With HSE06, we obtain for the oxygen-carbon pair (O$_{\mathrm{N}}$–C$_{\mathrm{N}}$) in wurtzite AlN (charge +1, spin 1/2, about C1 symmetry, nucleus: Al with 3 N at 1.87 to 1.91 Å and 1 C at 1.95 Å, 1.95 Å from the atom with the most spin) (remark: the isotropic part lacks core polarization) an isotropic ²⁷Al HFCC of -0.29 MHz and a ²⁷Al dipolar hyperfine coupling b (A$_∥$ = a$_{iso}$ + 2b) of 7.33 MHz.